Calculated properties

Within HISS, the AgGaTe₂ (010) surface (P2₁/c) (12.2 Å thick film) is found to have an ionization potential of 5.95 eV.

the RaBe₂P₂ (100) surface (I4/mmm) (7.5 Å thick film) was studied in HISS, where its ionization potential equals 4.59 eV.

the O'3-NaNiO₂ (100) surface (C2/m) (7.5 Å thick film) was studied in DFT (r2SCAN), where its ionization potential equals 5.79 eV.

the YInSe₃ (112̄0) surface (R3c) (3.5 Å thick film) was studied in vdW-DF-C09, where its ionization potential equals 4.50 eV.

The V_{S}⁰ defect (next to 2 Mo and 1 W) in a sheet of WMoS₂Te₂ (36-site supercell) was studied in DFT (LDA) (remark: doubtful), where its ionization potential equals 4.39 eV.

Within HSE06@PBE, the (010) surface of SiGe (Cm) (5.9 Å film, hydrogen-capped) is found to have an ionization potential of 5.07 eV.

the CuInO₃ (112̄0) surface (R3m) (5.1 Å thick film) was studied in DFT (r2SCAN), where its ionization potential equals 5.90 eV.

Within DFT (LDA), the B₄PAsSb₂ (112̄0) surface (R3m) (3.5 Å thick film) is found to have an ionization potential of 5.43 eV.

Within DFT (PBEsol), a sheet of Bi₂Sb₂TeSe₅ is found to have an ionization potential of 5.57 eV.

Within r²SCAN+D3(BJ)+SOC, a sheet of LaH₂I (P3̄m1) (2L) is found to have an ionization potential of 6.30 eV.

Within mBEEF, the In₃B₂PAs₄ (100) surface (Imm2) (3.8 Å thick film) is found to have an ionization potential of 4.53 eV.

Within r²SCAN+D3(BJ), a sheet of RhNbSe₂Te₂ (Pm) (1L nanosheet) (remark: doubtful) is found to have an ionization potential of 5.20 eV.

Within hybrid DFT (HSE06), the In_{Pb} defect in a sheet of PbZnSeTe (1 out of 9) (remark: doubtful) is found to have an ionization potential of 5.75 eV.

Within DFT (r2SCAN), a Zn-on-B substitution in a sheet of UB2O6 (site fraction 1/6) (remark: doubtful) is found to have an ionization potential of 8.01 eV.

The (010) surface of SnS (P212121) (14.8 Å film) was studied in DFT (r2SCAN), where its ionization potential equals 5.16 eV. As measured, SnS (Pnma) has an ionisation energy of 4.71 eV (single crystal, 300 K, XPS).

Within hybrid DFT (HSE06), the (100) surface of Cd4HgSeTe4 (Imm2) (9.1 Å film) is found to have an ionization potential of 5.80 eV.

Within DFT (r2SCAN), the ordered Mg₀.₅Hg₀.₅S (112̄0) surface (R3̄m) (7.9 Å thick film) is found to have an ionization potential of 6.31 eV.

Within HISS, the SrTiF₆ (112̄0) surface (R3̄m) (7.2 Å thick film) is found to have an ionization potential of 12.05 eV.

Te substituting for Cl in a sheet of ScOCl (1 in 8) was studied in HISS (remark: doubtful), where its ionization potential equals 7.31 eV.

the BiNbO₄ (110) surface (Cmc2₁) (3.8 Å thick film) was studied in DFT (r2SCAN), where its ionization potential equals 7.21 eV.

Within mBEEF, the CaCl₂ (101) surface (P4₂/mnm) (6.9 Å thick film) is found to have an ionization potential of 7.93 eV.

Within hybrid DFT (HSE06), the BaAu₂SnS₄ (010) surface (I222) (3.8 Å thick film) is found to have an ionization potential of 6.42 eV.

Within rev-vdW-DF2, a sheet of β-InSe (1L nanosheet) is found to have an ionization potential of 6.18 eV.

Within r²SCAN+D3(BJ)-ATM, the AgH₃NBr (010) surface (P2₁/m) (11.8 Å thick film) is found to have an ionization potential of 5.38 eV.

As substituting for P in a sheet of NaAlP2Se6 (12.5% As) was studied in r²SCAN+rVV10, where its ionization potential equals 6.45 eV.

Within DFT (r2SCAN), the ordered In₀.₂Ga₀.₈P (100) surface (I4̄m2) (5.9 Å thick film) is found to have an ionization potential of 5.42 eV.

Within HISS, the Ni_{Pt}⁰ defect in a sheet of Pt₃NiO₈ (36-site supercell) is found to have an ionization potential of 9.37 eV.

Within DFT (r2SCAN), the KVCl₆ (110) surface (F4̄3m) (13.6 Å thick film) is found to have an ionization potential of 7.56 eV.

A sheet of Sn₃Ge₂S₂Se₈ (Cm) (2L) was studied in DFT (LDA) (remark: doubtful), where its ionization potential equals 6.05 eV.

A (11-20) film of MgCN₂ (thickness ≈ 8 Å) was studied in HISS+SOC, where its ionization potential equals 6.46 eV.

Within HSE03, the (11-20) surface of GaAlAsSb (R3m) (6.3 Å film) is found to have an ionization potential of 5.29 eV.

the Al₂O₃ (101̄0) surface (P6₃/mmc) (10.5 Å thick film) was studied in sX-LDA, where its ionization potential equals 7.43 eV.